Simulation summary

| Formula | System | Method | Remark | log10 of net reaction events per site per second at 150 °C, disregarding competing reactions | log10 of net reaction events per site per second at 250 °C, disregarding competing reactions | log10 of net reaction events per site per second at 350 °C, disregarding competing reactions | log10 of net reaction events per site per second at 450 °C, disregarding competing reactions |
|---|---|---|---|---|---|---|---|
| OH-terminated amorphous SiO2 (4.1 OH nm⁻²) | reaction O-H* + Mo(PhEt)2 → O-Mo(PhEt)(PhEt·H)* (Mo(PhEt)2 = bis(ethylbenzene)molybdenum), 1.45 nm² cell, gas at 10 Pa | transition-state theory on r2SCAN+rVV10 | this method missed its lab check on sticking probabilities; a lower path may exist; an approximate top, which may be no true saddle; one patch of a glass that a learned potential made; the product can fall back, so it assumes a further step that takes 1 s; the slab has a lower form | -3.3 | -5.6 | -7.2 | -8.4 |